## LiBa2Fe2N3 [C2/c]
r2SCAN meta-GGA results
net spin moment: 0.00 μB/atom